compound	symmetry	functional	result
C3H8NO5P	P21/c	r²SCAN+rVV10	mh at 3° to the (100) plane normal 6.8 m₀; effective mass of holes at 3° to the c-axis 30 m₀; effective mass of holes in the b direction 44 m₀
SrMg2PtAu	#107	r2SCAN	color coordinate L* 85; redness (a*) -4; yellowness (b*) 15; metric chroma C*ab 16
Nb7S8	#156	r2SCAN	average Bader charge of Nb 1.35 e; average Bader charge of S -1.18 e
Na2AmSe3	#12	r²SCAN+rVV10	total DOS at the Fermi energy calculated with SOC 0.41 per eV per atom
LaPtAs	#194	r2SCAN	As 4s orbital occupancy per atom 1.5; barycentre of the filled part of the As 4s band referenced to the Fermi energy -11.76 eV; As 4p orbital occupancy per atom 3.7; barycentre of the filled part of the As 4p band referenced to the Fermi energy -3.69 eV
ordered V3Sn0.25Ge0.75	#47	r2SCAN	shortest V–V bond length 2.25 Å; nearest-neighbour V–Ge distance 2.61 Å; nearest-neighbour V–Sn distance 2.71 Å
NaAgAl2S4	#121	r²SCAN shifted to the HSE06 gap	n(0) 2.12; high-frequency dielectric constant 4.48; index of refraction n for 589 nm light 2.19; Δn(λ → ∞) 0.068; 589 nm birefringence 0.076; Abbe number Vd 20
ordered Cd0.5Zn0.5Se2C2N2	#82	r2SCAN	effective mass of holes in the a–b plane 9.7 m₀; effective hole mass along the crystallographic c axis 4.1 m₀
Sr2GeTe4	#40	r²SCAN+rVV10	volume per atom 35.3 Å³/atom
K2PdI4	#139	r²SCAN+rVV10	mean Bader basin volume V_Bader of K 22.5 Å³; mean Bader basin volume V_Bader of Pd 25.5 Å³; mean Bader basin volume V_Bader of I 49.7 Å³
Sr3TiMoO7	Imm2	r²SCAN+U	principal EFG component Vzz at the Ti site 2.32 ×10²¹ V/m²; Ti-site field-gradient asymmetry parameter 0.75; abs(CQ) for Ti 13.9 MHz; highest Ti NQR frequency 2.80 MHz; principal EFG component Vzz at the Mo site -4.24 ×10²¹ V/m²; Mo-site field-gradient asymmetry parameter 0.81
Be2(BO3)F	#167	r2SCAN	B 2p orbital occupancy per atom 1.1; barycentre of the filled part of the B 2p band referenced to the valence band edge Ev -4.01 eV; O 2p orbital occupancy per atom 5.0; barycentre of the filled part of the O 2p band referenced to the valence band edge Ev -2.70 eV; F 2p orbital occupancy per atom 5.6; barycentre of the filled part of the F 2p band referenced to the valence band edge Ev -3.21 eV